strontium diazenide (SrN2) (space group I4/mmm)
functional: MS-B86bl
calculated band gap: 0.00 eV

TiIr2Sn (space group I4/mmm)
functional: PET-MAD-S 1.6 (machine-learned potential)
highest zone-centre vibration of the computed cell: 297.1 cm⁻¹

LaZn3Al (space group I4mm)
functional: r²SCAN
lattice constant a: 4.344 Å
lattice constant c: 10.45 Å
density: 6.094 g/cm³
mean distance to the nearest neighbour: 2.690 Å

TiMo2Pt (space group F-43m)
functional: GGA-PBEsol
elastic Debye temperature: 300.9 K

titanium digermanide (TiGe2) (space group P6_222)
functional: PET-MAD-S 1.6 (machine-learned potential)
lowest optical phonon at the zone centre (negative if imaginary): 97.82 cm⁻¹

Sr4ZnO5 (space group I4)
functional: MACE-MPA-0 (machine-learned potential)
formation energy: -2.50 eV/atom

In2HfCl2Br4 (space group C2/m)
functional: GGA-PBEsol
formation energy: -1.29 eV/atom

CaLaYAg (space group P4mm)
functional: PET-OMat-S (machine-learned potential)
formation energy: -0.14 eV/atom